Simulation summary

| Crystal | Symmetry | Case | Theory | Remark | Result | experiment |
|---|---|---|---|---|---|---|
| AlIn2AsN2 | Cm, No. 8 | - | PET-MAD-S 1.6 (machine-learned potential) | - | aggregate compressional wave velocity VP 5.369 km/s; vt (polycrystal) 2.765 km/s; Debye temperature ΘD from the average sound velocity 359.5 K | - |
| RuNiSi4 | C2/m | - | PET-OMat-S (machine-learned potential) | without LO-TO splitting | highest phonon wavenumber at q = 0 (without LO–TO splitting) 399 cm⁻¹ | - |
| Cd4S2SeTe | Cm, No. 8 | (010) slab, 4.3 Å slab | HSE06@PBE | - | theoretical E_gap 3.07 eV | - |
| AlIn2P3 | Imm2, No. 44 | - | DFT (PBEsol) | - | cell volume per atom 23.6 Å³/atom | - |
| L12 FeNi3 | Pm-3m, No. 221 | (111) slab, 4.0 Å slab | DFT (PBEsol) | - | maximum atom-resolved spin moment 2.844 Bohr magnetons | - |
| AlGa2In3N6 | P3m1, No. 156 | neutral vacant In site (site 1 of 3), 36 atoms per supercell, pure elements as reference | DFT (PBEsol) | doubtful: it includes the strain energy of another functional's geometry | formation energy E_f 6.08 eV | - |
| CoTiSi | P-62m, No. 189 | (10-10) slab, 15.6 Å slab | MACE-MPA-0 (machine-learned potential) | - | surface energy 2.71 J m-2 | - |
| MnFe2Ni3 | P2/m | (001) surface, 18.2 Å film | DFT (PBEsol) | - | magnetic moment 1.57 μB per atom | - |
| GeHf3O8 | C2 | neutral O vacancy (site 4 of 4), 24-atom cell, from the pure elements | MACE-MPA-0+D3(BJ) (machine-learned potential) | - | formation energy E_f 4.80 eV | - |
| alpha-BeCl2 | - | neutral vacant Be site, simulation box of 30 atoms | rev-vdW-DF2 | - | M_tot per cell 2 Bohr magnetons; maximum atom-resolved spin moment 0.367 Bohr magnetons | - |
| CrTiHfN3 | I4mm | (110) surface, 8.6 Å film | DFT (PBEsol) | - | electron work function 3.07 eV | - |
| θ-Al2O3 | C2/m | (110) surface, 5.7 Å film | PBE0@PBE | - | theoretical minimum vertical band gap 6.460 eV | bulk Al2O3 (α (sapphire), R-3c): band gap 8.8 eV |